Q: What does optB88-vdW//rev-vdW-DF2 give for *CH2CHCH + *O → *CHCHCH + *OH on Rh(211) (remark: the same calculation in rev-vdW-DF2 missed its lab check)?
A: The activation barrier with respect to the separately adsorbed reactants is 1.22 eV.

Task: estimate the optB88-vdW//rev-vdW-DF2 result for *CH3C(C)C(CH)CH3 + *O → *CH3C(C)C(C)CH3 + *OH on Ru(0001) (remark: the same calculation in rev-vdW-DF2 missed its lab check).
Answer: activation barrier with respect to the separately adsorbed reactants 1.55 eV

Task: estimate the RPBE//rev-vdW-DF2 result for *HCOOH + *F → *HCOO + *HF on Mo(321).
Answer: activation barrier with respect to the separately adsorbed reactants 1.07 eV

Task: estimate the optB88-vdW//rev-vdW-DF2 result for *Ir(CH2CHCH2)(CO)3 + *O → *Ir(CO)3 + *CH2CH(CH2)O on Ir(111) (remark: the same calculation in rev-vdW-DF2 missed its lab check; a bond is so stretched that an adsorbate may be little more than its pieces; a ligand is bound by another atom than usual; the saddle is only one stage's, and another may be higher; the barrier may be far too high, as the path may not begin at the reactant's lowest pose; DFT didn't follow the whole path).
Answer: activation barrier with respect to the separately adsorbed reactants 2.63 eV

Q: What does r2SCAN+rVV10//rev-vdW-DF2 give for *CH3CH2OH + *O → *CH3CH2O + *OH on W(110) (remark: the same calculation in rev-vdW-DF2 missed its lab check; a lower minimum lies just before the saddle)?
A: The activation barrier with respect to the separately adsorbed reactants is 0.25 eV.

Task: estimate the r2SCAN+rVV10//rev-vdW-DF2 result for the surface reaction TiI4* + AlI3* ⟶ AlI4* + TiI3* on the Al-terminated Al3Ti(110) slab (remark: the same calculation in rev-vdW-DF2 missed its lab check; may include the slab's own magnetism; the program warned about an electronic state; close to its periodic image, so may depend on the cell's size; only an estimate, as no saddle converged; further bonds break past the saddle).
Answer: activation barrier with respect to the separately adsorbed reactants 1.69 eV